Calculations on Ag self-diffusion along the Σ5 (310)[001] symmetric tilt grain boundary in fcc Ag with RPBE (remark: the same calculation in r2SCAN missed its lab check) yield a diffusion activation energy along [001], including any defect formation of 0.44 eV, a diffusion activation energy along [1-30], including any defect formation of 0.62 eV and an activation energy in the easiest direction minus the bulk value of -0.75 eV.

Calculations on Cu self-diffusion along the Σ11 (332)[1-10] symmetric tilt grain boundary in fcc Cu with RPBE (remark: the same calculation in r2SCAN missed its lab check) yield a diffusion activation energy along [1-10], including any defect formation of 0.98 eV, a diffusion activation energy along [11-3], including any defect formation of 1.23 eV and an activation energy in the easiest direction minus the bulk value of -0.71 eV.